Calculated properties

r2SCAN run on hexagonal GeO2, pair made of P replacing Ge and Al replacing Ge, charge 0, C1 symmetry, local vibrational mode: the 11th highest of 12, in a phonon gap (remark: may lie within the host's longitudinal optical band) finished: normalized kinetic energy distribution (KED) weight in the mode for a neighboring O atom 1.55 Å away from the defect's P = 0.04
r2SCAN run on 3C-SiC (F-43m), C on Si's site next to interstitial H, 3C polytype, charge +1, C3v symmetry, local vibrational mode: the 2nd highest of 4, 2-fold degenerate (remark: may lie within the host's longitudinal optical band) finished: fraction of the mode's kinetic energy localized on the defect's C atom = 0.35, fraction of the mode's kinetic energy on one C atom 1.54 Å from the defect C (largest among 3 such atoms) = 0.08, E_kin(atom)/E_kin(mode) for C at 1.54 Å from the defect C (rank 2 of 3 such atoms, largest share first) = 0.08, fraction of the mode's kinetic energy on one C atom 1.54 Å from the defect C (3rd largest among 3 such atoms) = 0.08, kinetic energy fraction of the mode localized on a C neighbor at 1.09 Å from the defect H = 0.07, fraction of the mode's kinetic energy localized on the defect's H atom = 0.06
r2SCAN run on wurtzite GaN, pair made of a native N interstitial and Si replacing Ga, charge +1, Cs symmetry, local vibrational mode: the 5th highest of 11, mostly of atoms other than the defect's N and Si (remark: may lie within the host's longitudinal optical band) finished: fraction of the mode's kinetic energy on an N atom 1.78 Å from the defect's Si (larger fraction of 2 such atoms) = 0.44, fraction of the mode's kinetic energy on an N atom 1.78 Å from the defect's Si (smaller fraction of 2 such atoms) = 0.23, normalized kinetic energy distribution (KED) weight in the mode for a neighboring N atom 1.76 Å away from the defect's Si = 0.08, fraction of the mode's kinetic energy localized on the defect's Si atom = 0.07, fraction of the mode's kinetic energy localized on the defect's N atom = 0.02
r2SCAN run on CaF2 (Fm-3m), pair made of a F vacancy defect and O replacing F, charge -1, C2v symmetry, local vibrational mode: the 3rd highest of 3 (remark: may lie within the host's longitudinal optical band) finished: fraction of the mode's kinetic energy localized on the defect's O atom = 0.50, mode KE fraction on one Ca at 2.21 Å from defect O (higher of 2 values) = 0.04, lesser of the fractional contributions to the mode kinetic energy from the 2 Ca neighbours 2.21 Å away from the O of the defect = 0.04, vibration angle of the defect's O atom from a ⟨100⟩ direction = 1 deg
r2SCAN run on rutile SnO2, pair made of Zn replacing Sn and N replacing O, charge +3, C1 symmetry, local vibrational mode: the 2nd highest of 3, an asymmetric O-N-O stretch finished: fraction of the mode's kinetic energy localized on the defect's N atom = 0.66, normalized kinetic energy distribution (KED) weight in the mode for a neighboring O atom 1.27 Å away from the defect's N = 0.21, normalized kinetic energy distribution (KED) weight in the mode for a neighboring O atom 1.26 Å away from the defect's N = 0.11, polar angle θ of the displacement relative to c (defect N) = 47 deg
r2SCAN run on zincblende InP, pair made of a P antisite on the In site and Mg replacing In, charge 0, C1 symmetry, local vibrational mode: the 8th highest of 12 found about its light atoms, in a phonon gap (remark: further local modes may be missing) finished: modal kinetic energy fraction (one P at 2.31 Å from the defect P) = 0.03, vibration angle of the defect's Mg atom from a ⟨100⟩ direction = 19 deg
r2SCAN run on α-Ge, pair made of a substitutional Si dopant and a substitutional N dopant, at the measured lattice, charge -1, Cs symmetry, local vibrational mode: the 4th highest of 5 finished: kinetic energy fraction of the mode localized on a Ge neighbor at 2.40 Å from the defect Si = 0.02, vibration angle of the defect's Si atom from a ⟨111⟩ direction = 21 deg
r2SCAN run on cubic AlAs, pair made of O replacing As and O replacing As, charge +2, C2v symmetry, local vibrational mode: the 5th highest of 10 found about its light atoms (remark: further local modes may be missing; may lie within the host's longitudinal optical band) finished: mode kinetic energy fraction on the top contributor of 3 nearby Al atoms = 0.12, fraction of the mode's kinetic energy on the other of the two defect O atoms = 0.09, fractional contribution of one of the defect's two oxygen atoms to the kinetic energy of the mode = 0.07, kinetic energy distribution (KED) fraction for the most strongly contributing of 4 Al atoms located 1.94 Å from the defect O = 0.07, proportion of the vibrational mode's kinetic energy carried by an Al neighbour 1.94 Å away from the O of the defect (2nd greatest share of 4 such neighbours) = 0.07, fractional contribution to the mode's kinetic energy from the 3rd largest contributor of 4 aluminum atoms 1.94 Å from the defect's oxygen = 0.06
r2SCAN run on ferroelectric orthorhombic HfO2, pair made of H at an interstitial site and Al replacing Hf, charge 0, C1 symmetry, local vibrational mode: the highest of 2, mainly a stretch of O-H finished: fraction of the mode's kinetic energy localized on the defect's H atom = 0.94, normalized kinetic energy distribution (KED) weight in the mode for a neighboring O atom 0.98 Å away from the defect's H = 0.06
r2SCAN run on cubic Y2O3 (Ia-3), interstitial O next to interstitial O, charge 0, C1 symmetry, local vibrational mode: the 2nd highest of 2, mainly a stretch of O-O finished: squared amplitude of the normalized mass-weighted eigenvector on one O atom at a distance of 1.48 Å from the defect O = 0.54, kinetic-energy share of the mode on the defect's O lying farther from its nearest O neighbour = 0.45, tilt of the atomic motion from a ⟨110⟩ direction for the defect's O with the larger nearest-O distance = 4 deg
r2SCAN run on cubic GaAs, pair made of O replacing As and Be replacing Ga, charge 0, C3v symmetry, local vibrational mode: the 3rd highest of 3, shared by the defect's O and Be finished: fraction of the mode's kinetic energy localized on the defect's Be atom = 0.66, fraction of the mode's kinetic energy localized on the defect's O atom = 0.16, kinetic energy distribution (KED) fraction for the most strongly contributing of 3 As atoms located 2.21 Å from the defect Be = 0.02, proportion of the vibrational mode's kinetic energy carried by an As neighbour 2.21 Å away from the Be of the defect (2nd greatest share of 3 such neighbours) = 0.02, mode KE fraction on one Ga at 2.02 Å from defect O (max. of 3 values) = 0.02, squared amplitude of the normalized mass-weighted eigenvector on a Ga atom 2.02 Å from the defect O, 2nd largest of 3 such values = 0.02